Relaxed structures from a DFT study of Mg on Si's site at the Si core of the Lomer edge dislocation in SiC (F-43m)

They can include metastable forms and reference structures, such as a clean host or a free molecule. Learned potentials proposed many of the starting structures, and made any amorphous part.

The defect in the dipole's cell (C280MgSi279), relaxed in r2SCAN:
560
Lattice="15.3561 -15.482 -1.5404 15.3562 15.482 1.5401 0 0 12.3218" pbc="T T T"
Si 15.312 -13.822 0
C 13.914 -12.654 0
C 16.965 -12.727 0.001
Si 15.743 -9.397 0.001
Si 18.819 -9.437 0.003
Si 12.736 -9.321 0.001
Si 9.729 -9.209 0
C 14.273 -8.265 0
C 17.306 -8.301 -0.001
C 20.41 -8.322 -0.014
C 8.188 -8.197 0
C 11.269 -8.209 0
Si 6.649 -5.166 0
Si 9.726 -5.166 0
Si 12.735 -5.075 0
Si 15.731 -4.989 0
Si 18.817 -4.943 -0.001
Si 21.965 -4.876 0
Si 25.122 -4.877 0.001
C 8.188 -4.182 0
C 5.178 -4.063 0
C 11.197 -4.062 0
C 14.164 -3.909 0
C 17.212 -3.858 0
C 20.338 -3.788 0
C 26.75 -3.788 0
C 23.544 -3.689 0
Si 7.035 -1.049 -0.004
Si 9.339 -1.049 -0.004
Si 4.164 -0.69 -0.004
Si 12.211 -0.69 -0.004
Si 1.121 -0.585 0
Si 15.254 -0.585 0
Si 18.356 -0.516 0
Si 28.731 -0.516 0
Si 21.551 -0.365 0
Si 25.537 -0.365 0
C 8.186 2.173 1.335
C 15.066 -14.907 1.54
Si 14.067 -11.565 1.54
Si 17.108 -11.628 1.54
C 18.719 -10.562 1.54
C 15.649 -10.49 1.54
C 12.672 -10.375 1.541
Si 8.188 -7.185 1.541
Si 11.272 -7.189 1.541
Si 14.286 -7.197 1.541
Si 17.321 -7.19 1.54
Si 20.425 -7.191 1.54
Si 23.544 -7.204 1.54
C 6.641 -6.179 1.541
C 9.734 -6.178 1.541
C 12.776 -6.119 1.541
C 15.784 -6.081 1.54
C 18.859 -6.066 1.54
C 21.986 -6.029 1.54
Si 8.188 -3.181 1.539
Si 5.249 -3.022 1.54
Si 11.126 -3.021 1.54
Si 14.044 -2.826 1.541
Si 17.096 -2.758 1.54
Si 20.256 -2.665 1.54
Si 26.832 -2.665 1.54
Si 23.544 -2.536 1.54
C 6.772 -2.055 1.538
C 9.603 -2.054 1.538
C 3.926 -1.765 1.54
C 12.449 -1.765 1.54
C 15.465 -1.671 1.541
C 18.559 -1.611 1.54
C 28.529 -1.611 1.54
C 21.771 -1.479 1.54
C 25.317 -1.479 1.54
Si 6.207 1.398 1.524
Si 10.169 1.397 1.525
Si 3.044 1.596 1.541
Si 13.331 1.596 1.542
Si 16.419 1.661 1.54
Si 19.44 1.757 1.54
Si 27.648 1.757 1.54
Si 22.255 2.084 1.54
Si 24.832 2.084 1.54
C 4.782 2.653 1.542
C 11.593 2.653 1.544
C 14.766 2.755 1.541
C 17.817 2.828 1.541
C 20.702 3.047 1.54
C 26.386 3.047 1.54
C 23.544 3.321 1.54
Si 12.912 6.045 1.544
Si 15.988 6.085 1.542
Si 18.996 6.161 1.541
Si 22.003 6.273 1.541
C 8.187 7.115 1.546
C 11.321 7.16 1.527
C 14.425 7.181 1.54
C 17.458 7.217 1.54
C 20.462 7.273 1.541
Si 18.996 10.407 1.54
Si 12.914 10.538 1.539
Si 16 10.492 1.54
C 14.519 11.624 1.54
C 17.567 11.573 1.54
Si 6.587 5.97 1.56
Si 9.787 5.969 1.561
Si 15.312 -13.821 3.081
C 13.914 -12.654 3.081
C 16.965 -12.727 3.08
Si 15.743 -9.397 3.08
Si 18.819 -9.437 3.077
Si 12.736 -9.321 3.081
Si 9.729 -9.209 3.081
C 14.273 -8.265 3.081
C 17.306 -8.301 3.082
C 20.41 -8.322 3.094
C 8.188 -8.197 3.081
C 11.269 -8.209 3.081
Si 6.649 -5.165 3.081
Si 9.726 -5.165 3.081
Si 12.735 -5.074 3.081
Si 15.731 -4.989 3.081
Si 18.817 -4.943 3.082
Si 21.965 -4.876 3.08
Si 25.122 -4.876 3.08
C 8.188 -4.18 3.081
C 5.178 -4.061 3.081
C 11.197 -4.061 3.081
C 14.164 -3.909 3.081
C 17.212 -3.858 3.081
C 20.338 -3.788 3.081
C 26.75 -3.788 3.081
C 23.544 -3.689 3.081
Si 7.038 -1.051 3.081
Si 9.337 -1.051 3.081
Si 4.168 -0.687 3.08
Si 12.207 -0.687 3.081
Si 1.123 -0.584 3.081
Si 15.252 -0.584 3.081
Si 18.356 -0.516 3.081
Si 28.732 -0.516 3.081
Si 21.551 -0.365 3.081
Si 25.537 -0.365 3.081
C 5.891 0.361 3.08
C 10.484 0.361 3.082
C 2.797 0.511 3.081
C 13.578 0.511 3.081
C 16.666 0.575 3.081
C 19.762 0.672 3.081
C 27.326 0.672 3.081
C 22.725 1.068 3.081
C 24.362 1.068 3.081
Mg 8.188 3.674 3.081
Si 4.889 3.794 3.08
Si 11.486 3.794 3.081
Si 14.623 3.854 3.081
Si 17.664 3.917 3.081
Si 20.612 4.098 3.081
Si 26.476 4.098 3.081
Si 23.544 4.286 3.081
C 6.421 4.899 3.08
C 9.954 4.899 3.082
C 13.012 4.92 3.081
C 16.082 4.992 3.081
C 19.059 5.107 3.081
C 22.015 5.268 3.081
C 25.073 5.268 3.081
Si 11.306 8.291 3.081
Si 14.41 8.292 3.081
Si 17.446 8.285 3.081
Si 20.459 8.293 3.081
C 12.872 9.416 3.081
C 15.947 9.401 3.081
C 18.955 9.362 3.081
C 9.746 9.453 3.081
Si 14.635 12.724 3.081
Si 17.687 12.656 3.081
C 16.266 13.81 3.081
C 15.065 -14.907 4.621
Si 14.073 -11.565 4.62
Si 17.123 -11.632 4.619
C 18.761 -10.561 4.619
C 15.664 -10.49 4.62
C 12.677 -10.376 4.621
Si 8.188 -7.186 4.621
Si 11.273 -7.189 4.621
Si 14.287 -7.197 4.621
Si 17.323 -7.19 4.621
Si 20.426 -7.189 4.623
Si 23.544 -7.206 4.614
C 6.641 -6.179 4.621
C 9.734 -6.179 4.621
C 12.777 -6.12 4.621
C 15.786 -6.082 4.622
C 18.86 -6.065 4.626
C 21.987 -6.03 4.622
Si 8.188 -3.181 4.622
Si 5.249 -3.021 4.622
Si 11.126 -3.021 4.622
Si 14.044 -2.826 4.621
Si 17.096 -2.758 4.622
Si 20.256 -2.665 4.621
Si 26.832 -2.665 4.621
Si 23.544 -2.536 4.621
C 6.772 -2.054 4.623
C 9.603 -2.055 4.623
C 3.926 -1.765 4.622
C 12.449 -1.765 4.622
C 15.465 -1.671 4.621
C 18.559 -1.611 4.621
C 28.529 -1.611 4.621
C 21.771 -1.479 4.621
C 25.316 -1.479 4.621
Si 6.207 1.398 4.636
Si 10.169 1.397 4.638
Si 3.045 1.596 4.62
Si 13.331 1.596 4.62
Si 16.42 1.661 4.621
Si 19.44 1.757 4.621
Si 27.648 1.757 4.621
Si 22.255 2.084 4.621
Si 24.832 2.084 4.621
C 4.782 2.653 4.618
C 11.593 2.653 4.619
C 14.766 2.755 4.621
C 17.817 2.828 4.621
C 20.702 3.047 4.621
C 26.386 3.047 4.621
C 23.544 3.321 4.621
Si 6.588 5.969 4.601
Si 9.788 5.97 4.601
Si 12.912 6.045 4.618
Si 15.988 6.085 4.62
Si 18.996 6.161 4.621
Si 22.003 6.273 4.621
C 8.188 7.115 4.616
C 11.322 7.16 4.636
C 14.426 7.181 4.622
C 17.458 7.217 4.621
C 20.462 7.273 4.621
Si 18.996 10.408 4.621
Si 12.914 10.538 4.622
Si 16 10.492 4.621
C 14.519 11.624 4.622
C 17.567 11.573 4.621
C 8.189 2.173 4.826
Si 15.312 -13.821 6.161
C 13.916 -12.653 6.161
C 16.968 -12.726 6.161
Si 15.749 -9.398 6.16
Si 18.829 -9.442 6.159
Si 12.738 -9.321 6.161
Si 9.729 -9.209 6.161
C 14.277 -8.266 6.161
C 17.314 -8.305 6.161
C 20.431 -8.35 6.16
C 8.188 -8.197 6.161
C 11.271 -8.209 6.161
Si 6.648 -5.166 6.162
Si 9.727 -5.166 6.162
Si 12.736 -5.075 6.161
Si 15.733 -4.99 6.162
Si 18.818 -4.943 6.163
Si 21.966 -4.876 6.161
Si 25.121 -4.877 6.161
C 8.188 -4.182 6.162
C 5.178 -4.063 6.162
C 11.197 -4.063 6.162
C 14.165 -3.909 6.162
C 17.213 -3.857 6.163
C 20.339 -3.788 6.162
C 26.749 -3.788 6.162
C 23.544 -3.69 6.162
Si 7.035 -1.049 6.166
Si 9.34 -1.049 6.166
Si 4.164 -0.69 6.165
Si 12.211 -0.69 6.166
Si 1.122 -0.584 6.161
Si 15.253 -0.584 6.161
Si 18.356 -0.515 6.161
Si 28.731 -0.516 6.161
Si 21.551 -0.364 6.161
Si 25.537 -0.364 6.161
C 5.873 0.351 6.173
C 10.503 0.351 6.174
C 2.794 0.511 6.161
C 13.581 0.511 6.161
C 16.667 0.575 6.161
C 19.762 0.672 6.161
C 27.326 0.673 6.161
C 22.725 1.068 6.161
C 24.362 1.068 6.161
Si 8.188 3.611 6.165
Si 4.906 3.759 6.157
Si 11.469 3.759 6.157
Si 14.608 3.849 6.16
Si 17.658 3.916 6.161
Si 20.609 4.098 6.161
Si 26.478 4.099 6.161
Si 23.544 4.286 6.161
C 6.595 4.787 6.153
C 9.781 4.787 6.154
C 12.97 4.921 6.16
C 16.067 4.992 6.161
C 19.054 5.106 6.161
C 22.014 5.268 6.161
C 25.074 5.268 6.161
Si 11.306 8.293 6.164
Si 14.408 8.292 6.162
Si 17.445 8.285 6.161
Si 20.459 8.293 6.161
C 12.872 9.417 6.167
C 15.946 9.4 6.162
C 18.954 9.362 6.161
C 9.744 9.452 6.162
Si 14.635 12.724 6.162
Si 17.687 12.656 6.161
C 16.266 13.811 6.161
C 15.066 -14.907 7.701
Si 14.074 -11.565 7.701
Si 17.123 -11.633 7.701
C 18.762 -10.561 7.701
C 15.665 -10.49 7.701
C 12.678 -10.375 7.701
Si 8.188 -7.186 7.701
Si 11.274 -7.19 7.701
Si 14.289 -7.198 7.701
Si 17.327 -7.193 7.701
Si 20.435 -7.201 7.701
Si 23.544 -7.203 7.701
C 6.64 -6.18 7.701
C 9.735 -6.18 7.701
C 12.779 -6.121 7.701
C 15.789 -6.084 7.701
C 18.867 -6.073 7.701
C 21.988 -6.033 7.701
Si 8.188 -3.182 7.703
Si 5.248 -3.023 7.702
Si 11.127 -3.023 7.702
Si 14.045 -2.827 7.703
Si 17.096 -2.757 7.701
Si 20.257 -2.665 7.701
Si 26.831 -2.665 7.701
Si 23.544 -2.535 7.701
C 6.771 -2.057 7.704
C 9.604 -2.057 7.704
C 3.925 -1.768 7.704
C 12.451 -1.768 7.704
C 15.465 -1.671 7.702
C 18.559 -1.611 7.701
C 28.528 -1.611 7.701
C 21.772 -1.479 7.701
C 25.316 -1.479 7.701
Si 6.215 1.421 7.702
Si 10.161 1.42 7.703
Si 3.043 1.594 7.701
Si 13.333 1.594 7.701
Si 16.419 1.661 7.701
Si 19.439 1.757 7.701
Si 27.648 1.757 7.701
Si 22.255 2.085 7.701
Si 24.833 2.085 7.701
C 8.187 2.381 7.705
C 4.778 2.653 7.701
C 11.597 2.653 7.702
C 14.763 2.756 7.701
C 17.816 2.829 7.701
C 20.701 3.047 7.701
C 26.386 3.047 7.701
C 23.544 3.322 7.701
Si 6.622 5.954 7.696
Si 9.753 5.954 7.697
Si 12.902 6.04 7.7
Si 15.983 6.084 7.701
Si 18.993 6.161 7.701
Si 22.002 6.273 7.701
C 8.188 7.115 7.7
C 11.3 7.132 7.701
C 14.417 7.177 7.701
C 17.454 7.216 7.701
C 20.46 7.272 7.701
Si 18.995 10.407 7.702
Si 12.914 10.539 7.704
Si 15.999 10.492 7.702
C 14.518 11.625 7.703
C 17.566 11.573 7.702
Si 15.312 -13.821 9.242
C 13.916 -12.653 9.242
C 16.968 -12.726 9.242
Si 15.749 -9.398 9.242
Si 18.829 -9.442 9.243
Si 12.738 -9.321 9.242
Si 9.729 -9.209 9.242
C 14.277 -8.266 9.242
C 17.314 -8.305 9.242
C 20.431 -8.349 9.242
C 8.188 -8.197 9.242
C 11.271 -8.209 9.242
Si 6.648 -5.167 9.242
Si 9.727 -5.167 9.242
Si 12.737 -5.076 9.241
Si 15.733 -4.99 9.241
Si 18.818 -4.943 9.239
Si 21.966 -4.877 9.242
Si 25.121 -4.877 9.242
C 8.188 -4.184 9.242
C 5.177 -4.064 9.241
C 11.198 -4.064 9.242
C 14.166 -3.911 9.241
C 17.213 -3.858 9.24
C 20.339 -3.788 9.241
C 26.749 -3.788 9.241
C 23.544 -3.69 9.241
Si 7.037 -1.047 9.242
Si 9.338 -1.047 9.242
Si 4.169 -0.687 9.241
Si 12.206 -0.686 9.242
Si 1.123 -0.585 9.242
Si 15.253 -0.585 9.242
Si 18.356 -0.516 9.242
Si 28.732 -0.516 9.241
Si 21.551 -0.364 9.242
Si 25.537 -0.364 9.242
C 5.89 0.366 9.241
C 10.485 0.366 9.242
C 2.797 0.511 9.242
C 13.578 0.512 9.242
C 16.665 0.575 9.242
C 19.762 0.673 9.242
C 27.326 0.673 9.242
C 22.725 1.068 9.242
C 24.362 1.068 9.242
Si 8.188 3.604 9.242
Si 4.905 3.76 9.241
Si 11.47 3.76 9.242
Si 14.608 3.849 9.242
Si 17.657 3.917 9.242
Si 20.609 4.099 9.242
Si 26.479 4.099 9.242
Si 23.544 4.286 9.242
C 6.597 4.786 9.241
C 9.778 4.786 9.242
C 12.97 4.921 9.242
C 16.066 4.992 9.242
C 19.053 5.106 9.242
C 22.013 5.268 9.242
C 25.074 5.268 9.242
Si 11.296 8.281 9.242
Si 14.405 8.289 9.242
Si 17.443 8.284 9.242
Si 20.458 8.292 9.241
C 9.743 9.449 9.242
C 12.865 9.409 9.242
C 15.942 9.398 9.242
C 18.952 9.361 9.241
Si 14.636 12.725 9.242
Si 17.686 12.655 9.242
C 16.266 13.811 9.242
C 15.064 -14.907 10.782
Si 14.073 -11.565 10.782
Si 17.123 -11.633 10.783
C 18.761 -10.561 10.783
C 15.664 -10.49 10.782
C 12.677 -10.376 10.782
Si 8.188 -7.186 10.782
Si 11.273 -7.189 10.782
Si 14.287 -7.197 10.782
Si 17.323 -7.19 10.781
Si 20.425 -7.189 10.779
Si 23.544 -7.206 10.789
C 6.641 -6.18 10.782
C 9.735 -6.18 10.782
C 12.777 -6.12 10.782
C 15.786 -6.082 10.781
C 18.86 -6.064 10.776
C 21.987 -6.03 10.781
Si 8.188 -3.183 10.78
Si 5.248 -3.023 10.781
Si 11.127 -3.023 10.781
Si 14.045 -2.827 10.781
Si 17.096 -2.758 10.781
Si 20.256 -2.665 10.781
Si 26.832 -2.665 10.781
Si 23.544 -2.536 10.782
C 6.771 -2.057 10.78
C 9.604 -2.057 10.78
C 3.924 -1.768 10.779
C 12.45 -1.768 10.78
C 15.465 -1.672 10.782
C 18.559 -1.611 10.781
C 28.528 -1.611 10.781
C 21.771 -1.479 10.781
C 25.316 -1.479 10.781
Si 6.215 1.421 10.78
Si 10.16 1.421 10.781
Si 3.042 1.594 10.782
Si 13.332 1.594 10.783
Si 16.419 1.661 10.782
Si 19.439 1.757 10.782
Si 27.648 1.757 10.782
Si 22.255 2.085 10.782
Si 24.833 2.085 10.782
C 8.188 2.381 10.779
C 4.778 2.653 10.782
C 11.597 2.653 10.783
C 14.763 2.756 10.782
C 17.816 2.829 10.782
C 20.701 3.047 10.782
C 26.386 3.047 10.782
C 23.544 3.321 10.782
Si 6.622 5.955 10.787
Si 9.753 5.954 10.787
Si 12.902 6.04 10.784
Si 15.983 6.084 10.782
Si 18.993 6.161 10.782
Si 22.002 6.273 10.782
C 8.188 7.115 10.783
C 11.3 7.132 10.783
C 14.417 7.177 10.782
C 17.454 7.216 10.782
C 20.46 7.272 10.782
Si 18.995 10.406 10.782
Si 12.913 10.538 10.78
Si 15.998 10.491 10.781
C 14.518 11.624 10.78
C 17.565 11.571 10.781
C 5.872 0.351 12.31
C 10.502 0.351 12.311
C 2.793 0.51 12.322
C 13.581 0.511 12.322
C 16.667 0.575 12.322
C 19.762 0.672 12.322
C 27.326 0.672 12.322
C 22.725 1.068 12.322
C 24.362 1.068 12.322
Si 8.187 3.611 12.318
Si 4.906 3.759 12.326
Si 11.469 3.759 12.327
Si 14.608 3.849 12.324
Si 17.658 3.917 12.323
Si 20.609 4.098 12.322
Si 26.478 4.098 12.322
Si 23.544 4.286 12.322
C 6.594 4.787 12.329
C 9.78 4.787 12.33
C 12.97 4.921 12.324
C 16.067 4.992 12.323
C 19.054 5.106 12.322
C 22.014 5.268 12.322
C 25.074 5.268 12.322
Si 11.306 8.293 12.32
Si 14.408 8.291 12.322
Si 17.444 8.285 12.322
Si 20.458 8.292 12.322
C 12.871 9.417 12.317
C 15.945 9.4 12.321
C 18.954 9.361 12.322
C 9.744 9.452 12.321
Si 14.635 12.724 12.321
Si 17.686 12.655 12.321
C 16.266 13.81 12.322
